EuNiIn2 (space group Cmcm) | r2SCAN meta-GGA | L* (CIELAB colour): 76 | CIE 1976 a* coordinate: -1 | CIELAB b*: 0.00 | chroma C*: 1
Ni5Ru (space group Cmmm) | r2SCAN meta-GGA | L* (CIELAB colour): 86 | CIE 1976 a* coordinate: 1 | CIELAB b*: 0.00 | chroma C*: 1
Sr3Pd3Zn2 (space group Cmcm) | r2SCAN meta-GGA | L* (CIELAB colour): 79 | CIE 1976 a* coordinate: -1 | CIELAB b*: 9 | chroma C*: 9
Sc2WRh9 (space group P4/mmm) | r2SCAN meta-GGA | L* (CIELAB colour): 84 | CIE 1976 a* coordinate: 0.00 | CIELAB b*: 8 | chroma C*: 8
Mg4Pd2Pt (space group R-3m) | r2SCAN meta-GGA | L* (CIELAB colour): 84 | CIE 1976 a* coordinate: 1 | CIELAB b*: 4 | chroma C*: 4
Sc3Hf2Cu3 (space group Immm) | r2SCAN meta-GGA | L* (CIELAB colour): 75 | CIE 1976 a* coordinate: 0.00 | CIELAB b*: 6 | chroma C*: 6
Fr2Te2Se3 (space group C2/m) | r2SCAN+rVV10 | L* (CIELAB colour): 68 | CIE 1976 a* coordinate: 6 | CIELAB b*: 10 | chroma C*: 12
TiMnFeSn (space group F-43m) | r2SCAN meta-GGA | L* (CIELAB colour): 77 | CIE 1976 a* coordinate: 1 | CIELAB b*: 5 | chroma C*: 6
SrPdZnGe2 (space group I-4m2) | r2SCAN meta-GGA | L* (CIELAB colour): 70 | CIE 1976 a* coordinate: 1 | CIELAB b*: -9 | chroma C*: 10
BaCuP (space group P63/mmc) | r2SCAN meta-GGA | L* (CIELAB colour): 69 | CIE 1976 a* coordinate: 0.00 | CIELAB b*: 3 | chroma C*: 3
Zr2PdAl3 (space group P63/mmc) | r2SCAN meta-GGA | L* (CIELAB colour): 78 | CIE 1976 a* coordinate: -1 | CIELAB b*: 5 | chroma C*: 6
Y3Pd4In4 (space group Immm) | r2SCAN meta-GGA | L* (CIELAB colour): 77 | CIE 1976 a* coordinate: 2 | CIELAB b*: -4 | chroma C*: 4
Li2YIn (space group Fm-3m) | r2SCAN meta-GGA | L* (CIELAB colour): 73 | CIE 1976 a* coordinate: -2 | CIELAB b*: -2 | chroma C*: 3
VIr5 (space group Cmmm) | r2SCAN meta-GGA | L* (CIELAB colour): 87 | CIE 1976 a* coordinate: 1 | CIELAB b*: -1 | chroma C*: 1
BaMg3Au (space group Pm-3m) | r2SCAN meta-GGA | L* (CIELAB colour): 78 | CIE 1976 a* coordinate: 0.00 | CIELAB b*: -1 | chroma C*: 1
Ti3C2S (space group P63/mmc) | r2SCAN meta-GGA | L* (CIELAB colour): 71 | CIE 1976 a* coordinate: 4 | CIELAB b*: 2 | chroma C*: 4